Simulation summary

Calculations on monoclinic HfTe₂Cl₂ (001) in C2/m, No. 12 (12.9 Å film) with PBEsol yield an average nearest-neighbor distance ⟨d_NN⟩ of 2.597 Å, a film thickness t from the outermost nuclear positions of 11.51 Å and a minimum interatomic distance of 2.518 Å. With r2SCAN, we obtain for monoclinic Sc₂VC₂ in C2/c, No. 15 a formation enthalpy of -0.7 eV per atom.